First-principles data

Compound, Functional, Swelling on filling with Li [%], Mean voltage on filling with Li [V], Mean binding energy of Li in the voids [eV], Li atoms taken up per formula unit, Energy above rivals once filled with Li [meV per atom]
R-Nb₂O₅, DFT-r2SCAN, 3.2, 1.59, 1.59, 1, 81